DFT results

DFT-r2SCAN gives Al(C)-B(C) in cubic diamond (carbon) (charge -1, C3v symmetry, atom: the defect's B, with 3 C and 1 Al as neighbours) an on-site force constant along the stiffest axis (all other atoms fixed) of 43.7 eV/Å², an intermediate principal value of the onsite force-constant tensor Φ_ii (all other atoms clamped) of 43.5 eV/Å² and a smallest eigenvalue of the on-site force-constant matrix with all other atoms held fixed of 38.9 eV/Å².